Calculated properties

[HSE06@PBE] cadmium(II) iodide, free-standing 2D crystal: E_vac − E_VBM = 6.94 eV
[WC] BiSbGa2Te6, sheet, +3% biaxial strain in its plane (remark: doubtful): E_vac − E_VBM = 5.17 eV
[HSE03] BiInSeTe₂, free-standing 2D crystal (remark: doubtful): E_vac − E_VBM = 5.88 eV
[DFT (LDA)] Sc₂Sb₂Se₃Te₃, free-standing 2D crystal (remark: doubtful): E_vac − E_VBM = 5.57 eV
[HSE06@PBE] W2MoSe6, sheet, on the lattice of W2MoS6: E_vac − E_VBM = 5.19 eV
[DFT-PBEsol] SnPtSe₄, free-standing 2D crystal: E_vac − E_VBM = 5.44 eV
[PBE0@PBE] In4Ga2Se5S, sheet (remark: doubtful): E_vac − E_VBM = 6.81 eV
[DFT-PBEsol] mercury dichloride, free-standing 2D crystal, same cell size and shape as CdCl₂: E_vac − E_VBM = 7.46 eV
[DFT-r2SCAN] vanadium disulfide, free-standing 2D crystal, +2.4% in-plane biaxial strain (remark: doubtful): E_vac − E_VBM = 5.80 eV
[DFT-PBEsol] tungsten diselenide, free-standing 2D crystal, +4% in-plane biaxial strain: E_vac − E_VBM = 5.26 eV
[optB88-vdW] lead(IV) oxide, free-standing 2D crystal: E_vac − E_VBM = 8.60 eV
[revPBE+D3(BJ)] aluminum nitride, free-standing 2D crystal: E_vac − E_VBM = 5.25 eV
[DFT-PBE] In₃GaS₄, free-standing 2D crystal, +0.5% in-plane biaxial strain (remark: doubtful): E_vac − E_VBM = 6.38 eV
[DFT-PBEsol] lead dichloride, free-standing 2D crystal, uniaxial Δa/a0 = +1% at fixed transverse dimensions, with a the shortest lattice vector: E_vac − E_VBM = 7.24 eV
[DFT-PBE] InGaSSe, sheet, +2% uniaxial strain along a shortest lattice vector, other dimensions held (remark: doubtful): E_vac − E_VBM = 5.99 eV
[HSE06@PBE] hafnium disulphide, free-standing 2D crystal, same cell size and shape as PtS₂: E_vac − E_VBM = 6.78 eV
[DFT-PBE] GeBi₂STe₃, free-standing 2D crystal (remark: doubtful): E_vac − E_VBM = 4.46 eV
[DFT-PBE] GeBiSbTe₄, free-standing 2D crystal, +1% in-plane biaxial strain (remark: doubtful: the k-points may have missed a band edge, or a crossing of bands): E_vac − E_VBM = 5.29 eV
[rev-vdW-DF2] SnGeS₂, free-standing 2D crystal: E_vac − E_VBM = 5.02 eV
[DFT-r2SCAN] HfPtSSe₃, free-standing 2D crystal (remark: doubtful): E_vac − E_VBM = 5.71 eV
[rev-vdW-DF2] GeSb₂Se₄, free-standing 2D crystal (remark: doubtful): E_vac − E_VBM = 5.87 eV
[DFT-PBE] In₅GaSe₆, free-standing 2D crystal (remark: doubtful): E_vac − E_VBM = 5.98 eV
[DFT (LDA)] Hf2ZrS2Se4, sheet, +0.75% uniaxial strain in its plane, at right angles to a shortest lattice vector (remark: doubtful): E_vac − E_VBM = 5.94 eV
[HSE06@PBE] HfZrS₄, free-standing 2D crystal: E_vac − E_VBM = 7.00 eV